Computed values

[transition-state theory on optB88-vdW//r2SCAN+rVV10] bare molybdenum(110), reaction [O]* + Ru(tmm)(CO)3 → [O]Ru(tmm)(CO)2* + CO (Ru(tmm)(CO)3 = tricarbonyl(trimethylenemethane)ruthenium) at a full inhibitor layer of acetic acid (bound by AcOH → C2H3O* + O* + ½ H2; 3.9 per nm²), 1.54 nm² slab cell, gas phase at 10 Pa (remark: not checked against measurements; from a constrained structure, not a true saddle; the separated products may be too high; the top may be a constrained point on the way into the layer; with estimated vibrations): log10 of the net turnover frequency in s⁻¹ at 150 °C, neglecting competing reactions = -12.3, log10 of the net turnover frequency in s⁻¹ at 250 °C, neglecting competing reactions = -10.5, log10 of the net turnover frequency in s⁻¹ at 350 °C, neglecting competing reactions = -9.2
[r2SCAN+rVV10] bare tungsten(110), p-toluidine adsorbed, 1.13 nm² surface unit cell: E_ads of the molecule (negative = bound) = -3.79 eV
[r2SCAN with HSE06 band edges] rhombohedral YOF in R-3m, No. 166, H on the O site (remark: the carriers may be the host's own; the host's gap may be too narrow; this method missed its lab check): transition level (+/−) above E_v = 5.61 eV, transition level (+/−) below E_c = 1.03 eV
[DD-r2SCAN] alpha-Al2O3, Ta on the Al site, lowest-energy structure taken separately for each charge (remark: not checked against measurements): double donor level (2+/+) above E_v = 5.33 eV, dε(+2/+1)/dP, referenced to the VBM = -1 meV/GPa, linear pressure coefficient of E_CBM − ε(+2/+1) = 51 meV/GPa
[ωB97X-D3(BJ)] gaseous SnMe(vinyl)⁻, doublet, anion of: methyl(vinyl)tin: shortest centre–ligand Sn–C bond distance = 2.196 Å, longest centre–ligand distance r_max(Sn–C) = 2.234 Å, C-Sn-C bond angle = 94 °
[dielectric-dependent range-separated hybrid r2SCAN] an adatom of Ge on free-standing monolayer GeSe (puckered) (remark: the same atoms are lower as another defect; such values missed their lab check): donor level (+/0) above E_v = 0.86 eV, donor level (+/0) below E_c = 1.79 eV, absolute (+1/0) transition level (vacuum level = 0) = -4.65 eV, acceptor level (0/−) above E_v = 1.98 eV, acceptor level (0/−) below E_c = 0.68 eV, absolute (0/-1) transition level (vacuum level = 0) = -3.54 eV
[r²SCAN] wurtzite GaN with Ca on 4.17% of the cation sites and Hf on 4.17% of the cation sites, stress-free, one quasi-random Ga44Ca2Hf2N48 cell (remark: the same calculation in r2SCAN+rVV10 missed its lab check): ε_xx^∞ (x ⊥ c) = 5.49, optical dielectric constant along the c-axis = 5.67
[PBEsol] C in Fd-3m, Sb on C's site, neutral, 1 unpaired electron (remark: rough, as its electronic state depends on the k-points; the force constants are rough; sensitive to a small gap between the defect's levels): Sb–C bond-stretching stiffness for each of the 4 C atoms closest to Sb = 33.0 eV/Å²
[r²SCAN] hexagonal TaN (tantalum nitride) in P-6m2, No. 187, freestanding 1.3 nm (0001) film, 9-atomic-layer slab with two Ta-terminated surfaces (remark: magnetic here, unlike the bulk, perhaps spuriously; functionals differ widely on its moments; another spin state competes): largest local magnetic moment on any atom = 0.21 μ_B, min. on-site moment μ_min (negative if antiparallel to μ_max) = 0.00 μ_B, sum of local magnetic moments per 9-atom cell = 0.44 μ_B
[B3LYP-D4/C-PCM with no outer waters] Fe(CN)(H2O)5²⁺ (aq), octahedral, sextet, ligand bound by 1 C; ligand, in any protonation state: cyanide: O–H distance for the bond involving the most positive hydrogen atom = 0.974 Å, ZPE correction = 344.5 kJ mol⁻¹, coordination number of iron = 6
[PBEsol on HSE06 geometries] monoclinic HfO2, Al on the Hf site neighboring H at an interstitial site, charge -1, spin 1/2, about C1 symmetry, nucleus: Al with 6 O at 1.87 to 2.13 Å, part of the defect, 4.24 Å from the atom with the most spin (remark: this charge is never the stable one): quadrupole coupling constant C_Q(²⁷Al) = 5.83 MHz, net spin within the atom's Voronoi cell = 0.000 electrons
[rev-vdW-DF2] reaction Rh(C2H4)2(Cp)* → Rh(cyclo[CCHCHCHCH])(C2H4)2* + H* on Rh(111) precovered with 5.1 H per nm², 1.57 nm² surface supercell (remark: this method missed its lab check on clean surfaces' barriers): activation energy (E_a) relative to the adsorbed reactant state = 0.58 eV, ΔE_TS relative to the clean surface (gas-phase reference for both) = 0.05 eV
[LDA] perovskite ScPrO3: static relative permittivity (at 0 K) = 23.9
[r2SCAN+rVV10] Ni(110)/w-AlN(0001)/Ni(110) capacitor in short circuit, 8-cation-layer film, fcc Ni electrodes strained to the film's lattice, monodomain, sharp interfaces (remark: not checked against measurements): out-of-plane electric field in the film (negative when opposite to the polarization) = -3.9 MV/cm
[scalar-relativistic LDA] Be–Cl pair (neutral atoms, isolated), lowest state identified, atoms colliding head-on, vs. initial relative kinetic energy (remark: not checked against measurements): minimum internuclear distance at a collision energy of 1000 eV = 0.264 Å, minimum internuclear distance at a collision energy of 3000 eV = 0.1423 Å
[HISS] Si dangling bond (backed by three Si) with As in place of the Si near the interface of SiO2 on Si0.75Ge0.25(001) strained to Si, 0.8 Å from interface 2 on the Si0.75Ge0.25 side (remark: one site in one model; not checked against measurements): passivation reaction energy (negative if exothermic) exchanging atoms with grey As and Si (Fermi level at mid-gap of Si0.75Ge0.25) = -1.43 eV